trigonal HgGeSe (P3m1, #156), (11-20) facet, 3.9 Å thick by WC (remark: doubtful: it includes the strain energy of another functional's geometry) => specific surface energy 0.26 J/m^2
triclinic Cd2Hg4Se5S (P1, #1) by SOGGA11 => atomic volume 31.6 A^3/atom
tetragonal ordered AlAs0.2Sb0.8 (I-4, #82), P-for-Sb substitution, 1 in every 16 substituted by GGA-PBEsol => calculated maximum bandgap in the neighbourhood of the Fermi energy 1.076 eV, calculated electronic gap between occupied and empty levels 1.076 eV
tetragonal Nb3Se12I (P4/mnc, #128) by GGA-PBEsol => formation enthalpy -0.60 eV/atom